formula; space group; case; theory; remark; net spin moment of the cell [μB]; largest spin moment on one atom [μB]
Rb2LiInF6; Fm-3m; Ba substituting for Rb, 1 in 8; GGA-PBEsol; doubtful; 0.342; 0.016